According to SevenNet-l3i5 (machine-learned potential), Mg4Y6AlZn (P2/m) (1 + 1 superlattice) has a G_H of 17.48 GPa, a modulus of elasticity (Hill average) of 46.66 GPa, a Hill-averaged Poisson ratio of 0.335, a longitudinal sound velocity v_l (polycrystalline) of 4.258 km s⁻¹, an isotropic aggregate V_S of 2.122 km s⁻¹ and a Debye characteristic temperature from elastic data of 240.0 K.